With r2SCAN+rVV10, we obtain for the band of the scissor of BH2 bonded to B (one mode per cell) at the reacting site after the step Si-H* + B2H6 → Si-B2H5* + H2 on H-terminated Si(100)-(2×1) (one H per dimer atom) (1.2 nm² cell) (remark: the product may have lower forms) a harmonic vibrational wavenumber ν̃ of 1168 cm-1.
With LAK on r2SCAN geometries, we obtain for an In atom (bonded to 5 O; 3.91 Å from the defect) at an O vacancy holding one H (charge -1; as H on metal; the missing O was bonded to 2 In and 2 Zn; nearest metals Zn at 2.0 Å, In at 2.0 Å, Zn at 2.2 Å, In at 2.4 Å and Zn at 3.1 Å) in a-InGaZnO (In:Ga:Zn = 5:1:6) (remark: such values missed their lab check, which had only other elements; a learned potential made the glass; it may ionize in a larger cell; metals trap two of the electrons, and in HSE06 such forms are almost never as stable as charge +1) a ¹¹⁵In quadrupolar coupling constant C_Q of -121 MHz.
Calculations on Ti(i) in Al8SbAs7 in F-43m, #216 (an ordered alloy) with r²SCAN yield a d_NN(Ti–Al) at q = +2 of 2.68 Å and a d_NN(Ti–Al) at q = +1 of 2.64 Å.
With r2SCAN+rVV10 with HSE06 band edges, we obtain for Zr(Cd) in zinc blende CdTe in F-43m, #216 (remark: spin-orbit coupling matters here, and is left out; less sure for a partly filled d or f shell) a (+2/+1) charge transition level above the VBM of 0.89 eV, a (+2/+1) charge transition level below the CBM of 0.68 eV, a (+1/0) charge transition level above the VBM of 1.46 eV and a (+1/0) charge transition level below the CBM of 0.11 eV.
Calculations on N2O* on PF3-precovered Ir(111), 2.9 PF3 nm⁻² (1.03 nm² cell) with r2SCAN+rVV10//rev-vdW-DF2 (remark: the same calculation in rev-vdW-DF2 missed its lab check on clean surfaces) yield an E_ad (negative = bound) of -0.82 eV and a change in adsorbate binding energy from the clean surface (positive = weakened, negative = strengthened) of -0.07 eV.
With HSE06, we obtain for substitutional Al on an In site near the amorphous Al2O3/amorphous In3GaZn2O8 interface (6.6 Å into the amorphous In3GaZn2O8 from interface 1, at a site bonded to 6 O) (remark: one site in one model; shallow levels aren't counted) a lowest-formation-energy charge state across the whole amorphous In3GaZn2O8 band gap of 0.00 e.
With r²SCAN, we obtain for the (C(O) + Y(Hf)) complex in HfZrO4 in Pc, #7 (polar orthorhombic phase, Hf and Zr in alternate (001) planes, charge -1, at a 4-fold site of O, C1 symmetry, local vibrational mode: the only one, an asymmetric Zr-C-Hf stretch) (remark: its lab check passed, but had no case like this) a ¹²C→¹³C isotope shift of the harmonic frequency for the defect's C atom of -26.8 cm-1.
Calculations on reacted SiH(NMe2)3 (split into C4H13N2Si (on Hf and O) and C2H6N (on Hf)) on bare monoclinic HfO2(001) (coverage 0.95 per nm²) with r2SCAN on r2SCAN+rVV10 geometries (remark: the surface is metastable, as it has a lower form; other products may be lower) yield a vacuum-level shift upon adsorption (vs. the adsorbate-free surface) of -1.02 eV.
Calculations on the reaction PH2* + H* → PH* + H2(g) (elimination from an adsorbed fragment; the group's H leaves with the other site's H) at two bonded surface atoms (Ge-PH2 and Ge-H) on silicon (110) passivated with hydrogen except at the sites involved (1.25 nm² cell) with r2SCAN+rVV10 (remark: its k-points omit Γ, so the gap may be too wide) yield a computed band gap of the thin slab before the reaction step (surface states included) of 2.04 eV and a computed transition-state bandgap of the thin slab with surface states included of 1.14 eV.
With r2SCAN molecular dynamics, we obtain for a recoiling Ga atom in GaN in P63mc (wurtzite structure, bonded to 4 N, 192-atom cell at 0 K, kicked along [-0.7 1 -0.3 0.12], 50° from pointing at a bonded neighbour, on a line that passes 0.8 Å from the Ga atom 3.1 Å ahead, one trajectory after a recoil of 35.7 eV) a PKA displacement at t = 57.61 fs of 3.22 Å, a PKA displacement at t = 87.96 fs of 3.49 Å, a PKA displacement at t = 129.76 fs of 3.51 Å, a PKA displacement at t = 194.95 fs of 3.45 Å, a PKA displacement at t = 290.02 fs of 3.69 Å and a PKA displacement at t = 436.63 fs of 4.18 Å.
Calculations on Si-Ge cleavage by aqueous HF/HCl in a Si(GeH3)(OH)2-GeH3 cluster representing SiGe (3 further explicit waters, etchant at 1 mol/L, its parts already together, associative path) with ωB97M-V/SMD//B3LYP-D4 (remark: this method missed its lab check; in ωB97M-V/SMD it lies below a neighboring minimum, so is no barrier from that side) yield a Gibbs free energy of TS2 (2 H transfers) relative to the separated reactants at 25 °C of 56.7 kJ mol⁻¹ and a G_rel of the 4th TS (2 hydrogen transfers, 25 °C, zero at separated reactants) of 54.2 kJ mol⁻¹.
With r²SCAN, we obtain for a-In-Zn-O (In:Zn = 2:1) containing an Cl_i defect (at a site where it rests at charge -1 as a chloride ion, with Cl bonded to Zn at 2.51 Å, In at 2.63 Å, In at 2.71 Å, Fermi level at the conduction band minimum, against ½Cl2) (remark: a learned potential made the glass; not checked against measurements; one site in one model) a defect formation energy E^f[X^q] for q = -1 of -0.59 eV.
Calculations on an Al atom (bonded to 5 O at 1.84 to 2.15 Å and 1 N at 2.00 Å; 1.9 Å into the amorphous Al2O3 from the electrode's outer plane) in a stack of amorphous Al2O3 between TaN(001) electrodes with LAK ΔSCF on r2SCAN geometries (remark: atoms' shifts narrowly missed their lab check; one small model of the interface; the stack has a lower, rebuilt form; the oxide's binding energies are probably too high) yield an Al 2p core-electron binding energy (CEBE) from the Fermi level, with one-line calibration to experiment of 75.41 eV.
With r2SCAN+rVV10, we obtain for a regular Si-O bond near the interface of SiO2 on Si0.75Ge0.25(001) strained to Si (0.8 Å into the amorphous SiO2 from interface 1, total charge 0, reaction: among the atoms of Si-O + HCl, a step that breaks Cl-H and forms Si-Cl and O-H) (remark: one path at one site in one model; not checked against measurements) a relative energy of the initial state (zero: separated neutral site and HCl gas molecule) of 0.27 eV and an energy change from the isolated neutral site and gaseous HCl to the final state of 1.49 eV.
With LDA, we obtain for antipolar orthorhombic (Pbca) ZrO2 with Y on 12.5% of the cation sites and compensating vacancies on 3.12% of the O sites (clamped to the polar phase's (001) plane at +2% biaxial strain, in its own lowest orientation, one quasi-random Zr28Y4O62 cell) (remark: not checked against measurements) a shortest pseudocubic lattice parameter of 4.962 Å, an intermediate pseudo-cubic cell parameter of 5.157 Å and a longest pseudocubic axis of 5.324 Å.
Calculations on a near-interface V_O(H)_2 defect in the Al2O3/4H-SiC(0001) stack (0.8 Å into the amorphous Al2O3 from interface 1, the Si face, (0001), of 4H-SiC against Al2O3) with HISS (remark: one site in one model; a metastable level in HSE06; the passivant doesn't stay bonded at the defect; the same calculation in HSE06 missed its lab check) yield a Fermi level above the 4H-SiC VBM at which charge states +4 and +3 have equal formation energy of 1.10 eV.
With HSE06, we obtain for the (Ga(Al) + Mg(Al)) complex in alpha-Al2O3 in R-3c, #167 (charge +2, spin 3/2, about C1 symmetry, nucleus: Mg with 6 O at 1.89 to 2.22 Å, part of the defect, 3.25 Å from the atom with the most spin) (remark: the isotropic part lacks core polarization) an isotropic HFCC of magnesium-25 of 0.04 MHz and a b(²⁵Mg) = (A∥ − a)/2 of -0.07 MHz.
Calculations on Os(Sn) in cassiterite (SnO2) (net spin 1 μB at charge +3 and 0 μB at charge +2) with r²SCAN (remark: one charge would lose its carrier to a band; such energies were too low in their lab check) yield a vertical emission energy for recombination of a conduction band electron with the defect in charge state +3 of 1.53 eV and an E_opt (vertical), hole photoionization to the valence band from charge +3 of 0.24 eV.
Calculations on an In atom (bonded to 6 O; to 5 O without the defect; 3.02 Å from the defect) at an O vacancy with two H 3.5 and 4.1 Å away (charge 0; as two H on metals; the missing O was bonded to 1 In and 2 Ga; the metals nearest to the vacant site are Ga at 2.0 Å, In at 2.0 Å, Ga at 2.3 Å, In at 3.0 Å and In at 3.5 Å) in amorphous ternary oxide containing indium and gallium in a mole ratio of 1 to 2 with r²SCAN (remark: not checked against measurements; a learned potential made the glass; with the core hole its sign may differ) yield a ΔE_B(In 1s, initial state) with respect to the pristine-film In average of -0.13 eV and an initial-state In 1s core-level binding energy shift relative to the same atom in the defect-free structure of -0.21 eV.
Calculations on interstitial H close to the interface of Al2O3 on the In-terminated (001) surface of InAs (2.1 Å into the InAs from interface 2, the lower cation-terminated (001) face of InAs against Al2O3, bonded to 1 As at charge +1, bonded to 1 In at charge -1) with HISS (remark: one site in one model; one charge is only metastable; includes a wider rearrangement of the stack; not converged with the cell's size; a charge may be bound only by the small cell; the same calculation in HSE06 missed its lab check) yield a +1/0 trap level above the InAs valence band edge of 1.23 eV.
Calculations on CuInP2Se6 (monolayer, CuInP2S6-type) (at +4% biaxial strain, in a form with no polar shift, on the polar form's lattice) with r2SCAN+rVV10 (remark: not checked against measurements) yield a relative energy with respect to the polar structure of 234.68 meV per 10-atom cell.
Calculations on Cu(Ge) in rutile GeO2 in P42/mnm, #136 (net spin 4 μB at charge +1 and 3 μB at charge 0) with HSE06 (remark: from an extrapolated curve; such values missed their lab check) yield a relaxation energy in charge state +1, from the equilibrium geometry of charge state 0 of 0.97 eV and a Huang–Rhys factor in charge state +1, starting from the geometry of charge state 0 of 22.
Calculations on tetragonal (P42/nmc) Hf0.5Zr0.5O2 with Ag on 6.25% of the cation sites and compensating vacancies on 4.69% of the O sites (stress-free, one quasi-random Hf15Zr15Ag2O61 cell) with r2SCAN+rVV10 (remark: the tetragonal cell is distorted, and is tetragonal only on average) yield an effective coordination number of Ag of 5.6, a mean interatomic distance from Ag to its bonded neighbors of 2.437 Å, an effective coordination number of Hf of 6.5, a mean interatomic distance from Hf to its bonded neighbors of 2.124 Å, an effective coordination number of Zr of 6.6 and a mean interatomic distance from Zr to its bonded neighbors of 2.148 Å.
With rev-vdW-DF2, we obtain for In substituting for one Si atom at a depth of 3.4 Å in Si/Ti-terminated TiSi(210) (axes b < c < a) (remark: this method missed its lab check on pure metals) an E_form(In_Si) with respect to InH3(g) − 3/2 H2(g) and solid Si of 0.30 eV and an E_seg (vs. equivalent site 5.0 Å deep, negative when this site is preferred) of 0.14 eV.
With HSE06, we obtain for interstitial O near the interface of Al2O3 on cation-terminated In0.5Ga0.5As(001) (0.7 Å into the In0.5Ga0.5As from interface 2, the lower cation-terminated (001) face of In0.5Ga0.5As against Al2O3, bonded to 1 As + 1 In at charge +2, bonded to 1 Al + 1 Ga + 1 In at charge -2) (remark: one site in one model; one charge is only metastable; this method missed its lab check) a +1/0 CTL referenced to the VBM of amorphous Al2O3 of 1.48 eV and a CTL (+1/0) depth below the a-Al2O3 CBM of 3.96 eV.
Calculations on a free-standing (101) film of 6 cation layers cut from anatase (I41/amd) TiO2 (2×1 cell, bare, doped with 1 Hf for Ti per 39 Å² cell, dopants in the middle layers) with PBEsol on r2SCAN+rVV10 geometries (remark: not checked against measurements) yield a solution energy (taking up monoclinic HfO2 and giving off rutile TiO2) of 0.522 eV per Hf and a magnitude of the dopant-induced change in the vacuum potential step across the slab of 0.08 eV.
Calculations on a lone Pd adatom at a square-microfaceted A step on Rh(111) with transition-state theory on r2SCAN+rVV10 with PBEsol's prefactor (remark: this method missed its lab check on barriers; the slab's magnetism may be an artefact; only a scale, as the barrier is under 3 kT) yield a rate constant k(400 °C) per path for terrace hops of 1.5e+11 s⁻¹.
Calculations on anatase TiO2 (I41/amd) with Ce on 1.56% of the Ti sites (4.6×10²⁰ cm⁻³) (periodic array of neutral dopants, at the undoped r2SCAN lattice, no spin-orbit coupling) with LAK on r2SCAN geometries (remark: not checked against measurements) yield an electron–dopant scattering potential (rms matrix element × cell volume) for states 0.66 Å⁻¹ apart and 0.12 eV from the band edge of 70 eV Å³.
Calculations on an O atom (neighbours In at 2.09 Å (which has 5 O), In at 2.14 Å (5 O), Zn at 2.21 Å (4 O), In at 2.21 Å (5 O); 2.48 Å from the defect) at an O vacancy with one H 2.9 Å away (charge -1; as H on metal; the missing O was bonded to 2 In, 1 Ga and 1 Zn; the metals nearest to the vacant site are Ga at 1.4 Å, In at 2.0 Å, In at 2.2 Å, Zn at 2.4 Å and Ga at 3.2 Å) in a-InGaZnO (In:Ga:Zn = 3:1:1) with r²SCAN (remark: not checked against measurements; a learned potential made the glass; the structure isn't a minimum in HSE06; it may ionize in a larger cell; metals trap two of the electrons, and in HSE06 such forms are almost never as stable as charge +1; without the cell's charged background, about 0.2 eV higher per unit of positive charge; with the core hole its sign may differ) yield a ΔE_B(O 1s, initial state) with respect to the pristine-film O average of -0.01 eV and an initial-state O 1s core-level binding energy shift relative to the same atom in the defect-free structure of -0.42 eV.
With HSE06-D3(BJ)//r2SCAN+rVV10 with a CCSD(T) cluster correction, we obtain for the etch step (*O)3SiCl + HCl(g) + H2O(g) → (*O)2SiCl2 + *OH + H2O(g) (HCl breaking the Si-O back bond, with H2O as the proton's relay) on α-cristobalite SiO2(101) surface with 4.9 single silanols/nm² (1.63 nm² cell) (remark: not checked against measurements; a proton is already shared or passed in the adsorbed state) a co-adsorption energy of the two reactant molecules (negative if bound) of -1.10 eV.
With harmonic transition-state theory on r2SCAN+rVV10//rev-vdW-DF2, we obtain for the reaction BH2OC(CH3)(CHC(CH3)(O))* → acac* + BH2* on Mo(110) (acac: acetylacetonate) (remark: the same calculation in rev-vdW-DF2 missed its lab check on barriers; a lower, chelated state may have been missed) a log10 k_fwd (s⁻¹) at 200 °C of 8.8, a log10 k_fwd (s⁻¹) at 300 °C of 9.7 and a log10 k_fwd (s⁻¹) at 400 °C of 10.3.
With harmonic transition-state theory on rev-vdW-DF2, we obtain for the reaction Cu(hfac)(cod)* → Cu(hfac)* + cod* on Al-terminated θ-CuAl2(001) precovered with 1.6 CH3CH(CH2)CH3 per nm² (1.83 nm² cell, cod: 1,5-cyclooctadiene, hfac: hexafluoroacetylacetonate) (remark: this method missed its lab check on clean surfaces' barriers; the layer has a lower arrangement that the search missed; the saddle has no imaginary mode on a rigid slab; the surface itself rearranges; the layer rearranges into a lower form than its reference; may be too fast, as any rise to the separated fragments isn't counted; further bonds break past the saddle) a log10(reaction probability per collision from the gas) at 300 °C, site blocking by the layer ignored of 0.0.